BaSr2Cl6 (space group P-6) (-1.5% biaxial strain in the (0001) plane) was studied in PBEsol, where its calculated electronic band gap equals 4.55 eV.
Within HSE06@PBE, AlBN2 (space group R3) is found to have a calculated electronic band gap of 3.40 eV.
Si3C2Ge (space group P3m1) was studied in LDA, where its calculated electronic band gap equals 0.00 eV.
MoSeTe (space group P3m1) (+1.5% biaxial strain in the (0001) plane) was studied in PBE0@PBE, where its calculated electronic band gap equals 1.40 eV.
Within HSE06@PBE, a sheet of WMoSe3Te (+1.5% uniaxial strain in its plane, at right angles to a shortest lattice vector, other dimensions held) is found to have a calculated electronic band gap of 1.75 eV.
AlInPAs (space group Pmm2) was studied in PBE0@PBE, where its calculated electronic band gap equals 2.41 eV.
Within PBE0@PBE, AlAuSe2 (space group Pmn21) (remark: doubtful: the k-points may have missed a band edge, or a crossing of bands) is found to have a calculated electronic band gap of 1.65 eV.
AlScP2 (space group P4/mmm) was studied in HSE06, where its calculated electronic band gap equals 0.00 eV.